amorphous Si<sub>3</sub>N<sub>4</sub> with F and NH surface densities of 4.3 and 4.3 nm⁻², respectively, inhibitor layer of aniline (bound by aniline → C6H6N* + H*, opening a bond of the surface), 1.16 nm² supercell, coverage of 0.9 molecules/nm²
functional: r2SCAN+rVV10
remark: one patch of a glass that a learned potential made; the slab has a lower form; this layer may not form
mean nitrogen-silicon bond length to the surface: 1.71 Å
mean Bader charge of the largest adsorbed fragment of a molecule: -0.77 e
dipole moment change per cell with respect to the uninhibited surface (positive end outward = positive): 0.19 e Å